formula & symmetry & case & method & a-axis lattice constant [Å] & ⟨d_NN⟩ (dopant site, 8-fold coordination) [Å] & relative change in volume per atom [%] \\
\hline
AgPdAl2 & Fm-3m & Al-site Si (SiAl), with 12.5% silicon & GGA-PBE & 6.281 & 2.762 & 0.569 \\